First-principles data

Within r2SCAN, Ge at the Σ3 (110) twist grain boundary in bcc Mo (substituting on the most compressed Mo site, one solute atom per 0.84 nm²) (remark: this method missed its lab check) is found to have a segregation energy from a substitutional site in bulk Mo (negative if bound) of 0.08 eV.